The reaction O-H* + MoO2Cl2 → O-MoO2Cl* + HCl at a full inhibitor layer of 3-hexyne (bound by hexyne + H* → C6H11*; 2.5 per nm²), less one molecule per cell, on a-HfO2 (6.7 OH/nm²) (in-plane cell area 1.19 nm², pressure of the gas 10 Pa) was studied in transition-state theory on optB88-vdW//r²SCAN+rVV10 (remark: not checked against measurements; from a constrained structure, not a true saddle; one patch of a glass that a learned potential made; with estimated vibrations), where its log10 of the rate constant of the reaction from the adsorbed state in s⁻¹ (400 °C) equals 13.0, its log10 of the reverse rate constant in s⁻¹ (400 °C) equals 11.3 and its log10 of the reaction probability per collision (400 °C) equals 0.0.